DFT (PBEsol) run on Nb3Mo3CuAl in R3, +3.6% shear strain between [11-20] and [0001] finished: average nearest-neighbor distance = 2.549 angstrom, minimum first-shell distance around Mo = 2.454 angstrom, longest Mo bond length in the first coordination shell = 3.157 angstrom